{"compound": "pristine monoclinic ZrO2(-111)", "system": "surface Zr atom (bonded to 6 O, and to N of the adsorbate; 0.8 Å below the adsorbate-free surface's top heavy atom; one of 2 alike) beside intact adsorbed Hf(NEtMe)4, surface coverage 0.75 nm⁻²", "method": "r2SCAN+rVV10", "Zr-O bond length (min) [angstrom]": 2.07, "d_max(Zr–O) [angstrom]": 2.36, "d(Zr–N_ads) [angstrom]": 2.32}